Q: What does ωB97M-V/C-PCM//B3LYP-D4 give for aqueous-phase Nb–O bond scission by HF + H₃O⁺ in the Nb₂O₅ model cluster NbO(OH)₂-ONbO(OH)₂ (3 further explicit waters, etchant at 1 mol/L, its parts already together, a path on which the metal first binds the new group) (remark: this method missed its lab check; the metal has fewer neighbors than in many solids, so may react far more easily than its film; the metal may hold too few waters; ωB97M-V's barriers on metals are below measured ones; forms with a further bridge, which can be much lower, were left out)?
A: The Δ‡G at 25 °C (greatest increase from the reactants or any preceding local minimum) is 41.1 kJ/mol and the log₁₀(k_TST/s⁻¹) per bond (25 °C, [preassociated etchant] = 1 M) is 5.6.

Q: What does DFT-r2SCAN give for a vacancy of O in MgO in Fm-3m (net spin 0 μB at charge +2 and 1 μB at charge +1)?
A: The generalized coordinate change ΔQ, charge states +2/+1 is 1.39 amu^½ Å and the largest shift in atomic position between the relaxed +2 and +1 charge states is 0.09 Å.